Within DD-PBE0 on HSE06 geometries, a nearest-neighbor Ga_{Hf}–N_{O} pair in ordered Hf0.5Zr0.5O2 (space group No. 7) (polar orthorhombic phase, Hf and Zr in alternate (001) planes, charge +1, spin 1/2, on the O site with 2 Hf and 1 Zr at a mean 2.11 Å, about C1 symmetry, nucleus: Ga with 4 O at 1.86 to 2.15 Å and 1 N at 1.92 Å, part of the defect, 1.92 Å from the atom with the most spin) is found to have a ⁶⁹Ga nuclear quadrupole coupling eQV_zz/h of -43.4 MHz and a ∫(ρ↑ − ρ↓) dV over the atom's Voronoi cell of -0.005 electrons.

a substrate-free MoS2 monolayer with sulfur vacancies on 1/16 of its top-face S sites and adsorbed NF3 (molecular adsorption, coverage 0.72 nm⁻²) was studied in rev-vdW-DF2//r²SCAN+rVV10 (remark: not checked against measurements; at best metastable, as a reacted form is lower in r2SCAN+rVV10), where its E_ads (negative for stable adsorption) equals -0.18 eV.

Within non-spin-polarized r²SCAN+rVV10//rev-vdW-DF2, the Ni(C2H5)Cl_ad → NiCl_ad + C2H5_ad step on the NiAl(100) slab (remark: the same calculation in rev-vdW-DF2 missed its lab check; these minima needn't be the lowest) is found to have an activation barrier of the forward step, referenced to the local minimum just before the saddle point of 0.586 eV and a reverse barrier height measured from the first local minimum past the saddle point of 0.575 eV.

C on N's site near the interface of Al2O3 on GaN(0001) (1.5 Å into the GaN from interface 1, the Ga face, (0001), of GaN against Al2O3) was studied in TASK (remark: one site in one model; one charge is only metastable; includes a wider rearrangement of the stack; its depth differs with its charge; the same calculation in HSE06 missed its lab check), where its ε(+5/+4) − E_VBM, GaN equals -1.01 eV, its ε(+4/+3) − E_VBM, GaN equals -0.41 eV and its ε(+3/0) − E_VBM, GaN equals -0.05 eV.